When triclinic MgMn2Fe2P4O16 (P1) is calculated with r2SCAN+U, the largest spin moment within a sphere is 4.09 μB.

We ran r2SCAN meta-GGA on monoclinic BiSc6As2Se3 (C2/m) and found that its field gradient Vzz (Bi) is 4.27 ×10²¹ V/m², its field gradient's asymmetry (Bi) is 0.77, its quadrupole coupling size (Bi) is 43.6 MHz, its highest NQR line (Bi) is 6.90 MHz, its field gradient Vzz (As) is 0.61 ×10²¹ V/m² and its field gradient's asymmetry (As) is 0.93.

We ran r2SCAN meta-GGA on tetragonal SnAlZr10Sb4 (I422) and found that its interband ε2 (3 eV) is 12 and its interband ε2 (5 eV) is 9.6.

We ran r2SCAN shifted to the HSE06 gap on monoclinic SnBa2OF6 (Cc) and found that its refractive index at 589 nm (perpendicular to the bc plane) is 1.57, its refractive index at 589 nm (along b) is 1.58 and its refractive index at 589 nm (along c) is 1.60.